Calculated properties

[r²SCAN on r²SCAN+rVV10 geometries] bare (010) surface of NiSi (space group Pnma, b < a and b < c), reacted MoCl5 (split into Cl4Mo (on Ni and Si) and Cl (on Si)), areal coverage of 0.89 per square nanometer (remark: the thin slab distorts; the surface is metastable, as it has a lower form; other products may be lower): electron work function (EWF) with adsorbate = 4.95 eV
[HSE06 ΔSCF on r²SCAN+rVV10 geometries] gaseous benzenethiol (PhSH), C atom (bonded to H and 2 C; C-C 1.39 Å; the lower in binding energy of 2 such), gas phase, single molecule: binding energy E_b of the carbon 1s level with respect to the vacuum level on a scale anchored to one measured peak = 290.15 eV, shift in C 1s core ionisation energy relative to carbon attached to 4 H in CH4 gas = -0.69 eV
[rev-vdW-DF2] tetragonal MoSi2 (I4/mmm), (112) face, outer planes as cut: Mo/Si/Si/Mo at depths of 0.0/0.6/1.3/2.0 Å, axes: 3.2 × 3.2 × 7.9 Å (remark: not checked against measurements): surface energy (at mid-range chemical potentials) = 3.26 J/m2, surface energy (Si-poor limit) = 3.06 J/m2, surface energy (Si-rich limit) = 3.47 J/m2
[transition-state theory on rev-vdW-DF2//r²SCAN+rVV10] amorphous SiO2 with 4.1 OH per nm², reaction Ru(chd)(CO)3 → Ru(chd)(CO)2* + CO (Ru(chd)(CO)3 = tricarbonyl(1,3-cyclohexadiene)ruthenium) at a full inhibitor layer of bis(dimethylamino)dimethylsilane (bound by SiMe2(NMe2)2 + H* → SiC4H12N* + C2H7N; 2.1 per nm²), 1.45 nm² cell, gas at 10 Pa (remark: not checked against measurements; one patch of a glass that a learned potential made; the slab has a lower form; with estimated vibrations): log10 of the rate constant from the adsorbed state in s⁻¹ at 250 °C = -8.9
[transition-state theory on r²SCAN+rVV10] bare (111) face of copper, reaction CHO2* → H* + CO2 at a full inhibitor layer of HCOOH (bound by HCOOH → CHO2* + ½ H2; 6.7 per nm²), A = 1.48 nm² per cell (remark: this method missed its lab check on layers' densities and losses; a higher saddle may lie on the way; other bonds change too): Arrhenius activation energy for the forward reaction (250 °C) = 0.83 eV, forward log10 A (A in s⁻¹, 250 °C) = 13.8, lg(k_forward/s⁻¹) at 250 °C = 5.8, log10 k_r (reverse reaction, k_r in s⁻¹) at 250 °C = 5.2
[rev-vdW-DF2//r²SCAN+rVV10] CoCp(CO)2 adsorbed on fluorinated monoclinic HfO2(-111), with 18.3 F per nm², undissociated, 0.76 molecules/nm² (remark: not checked against measurements; the surface is metastable, as it has a lower form; a bond of the surface opens): electronic adsorption energy ΔE_ads, exothermic negative = -0.69 eV
[HSE06+D3(BJ)//r²SCAN+rVV10] adsorbed platinum cluster of 2 atoms on clean AlN(10-10), unreacted on the surface (remark: the same calculation in r2SCAN+rVV10 missed its lab check): energy of the heaped or upright form less the flat-lying form = 2.02 eV
[PBEsol] hexagonal La2O3 (P-3m1), N migration by the interstitial mechanism, path: the lowest for long-range travel within one plane, charge +3 (remark: not checked against measurements): lowest principal component of the activation elastic dipole tensor, transition state minus the orientation average of the ground state (positive if the crystal expands) = -2.5 eV, ΔP_2 (ΔP_1 ≤ ΔP_2 ≤ ΔP_3), principal values of the saddle-point elastic dipole minus the orientation-averaged ground-state dipole, positive = expansive = -1.2 eV, largest eigenvalue of ΔP_ij = P_ij(saddle) − ⟨P_ij(ground state)⟩ averaged over orientations (positive for lattice expansion) = 6.3 eV
[PBEsol + transition-state theory with r²SCAN vibrations] cubic NiSi2 (Fm-3m), 0.2 at.% Si-rich (remark: the same calculation in r2SCAN missed its lab check on diffusion in compounds; which defect holds an off-stoichiometry is unsure; leaves out a mechanism that could be faster): diffusion activation energy Q at 300 °C for net transport of entire formula units (not tracer diffusion) = 2.33 eV, log10 of the mass-transport (not tracer) diffusion coefficient of whole formula units in cm²/s at 100 °C = -32.7, log10 of the mass-transport (not tracer) diffusion coefficient of whole formula units in cm²/s at 300 °C = -21.5, log10 of the mass-transport (not tracer) diffusion coefficient of whole formula units in cm²/s at 400 °C = -18.5
[r²SCAN+rVV10] 5-layer stack of WSe2 in AbA CaC AcA BaB AbA stacking, stacking order: bottom → top, anions: uppercase (remark: not checked against measurements): difference in mean electrostatic potential at the atomic sites (layer 2 minus layer 1, counted from the bottom) = 53.8 mV, Δn_e transferred upwards from layer 1 to layer 2 = -1.49 ×10¹² cm⁻², difference in mean electrostatic potential at the atomic sites (layer 3 minus layer 2, counted from the bottom) = 1.3 mV, Δn_e transferred upwards from layer 2 to layer 3 = 0.03 ×10¹² cm⁻², difference in mean electrostatic potential at the atomic sites (layer 4 minus layer 3, counted from the bottom) = 47.2 mV, Δn_e transferred upwards from layer 3 to layer 4 = -1.44 ×10¹² cm⁻²
[r2SCAN] Si3Ge (P-4m2) with In on 12.5% of the Ge sites (1.5×10²¹ cm⁻³), ordered alloy, periodic array of neutral dopants, at the undoped r2SCAN lattice, no spin-orbit coupling (remark: not checked against measurements): E_VBM − E_F of the pure host at equal hole concentration with a homogeneous compensating background charge = 0.428 eV
[ωB97M-V/SMD//B3LYP-D4] Si(NH2)4 + H2SO4 reaction leading to NH3 + Si(NH2)3(OS(O)2(OH)) in an aqueous medium, solutes in molecular (undissociated) form, 1 M in pure water, implicit solvation only (remark: checked against only a few measurements): reaction free energy at 25 °C = -129.5 kJ mol⁻¹, ΔE_rxn (electronic) = -141.3 kJ mol⁻¹